{"compound": "clean Ir(111)", "system": "surface Ir atom (bonded to 9 Ir, and to N of the adsorbate; 0.2 Å above the adsorbate-free surface's top heavy atom; one of 2 alike) beside intact adsorbed Ta(NMe2)5, at a coverage of 0.98/nm²", "method": "r²SCAN on r²SCAN+rVV10 geometries", "remark": "partly dissociated, with a bond stretched by over 18%", "atoms-in-molecules (AIM) charge on Ir in the ground state [e]": 0.10, "Bader charge on core-ionised Ir, counting the hole's positive charge [e]": -0.06}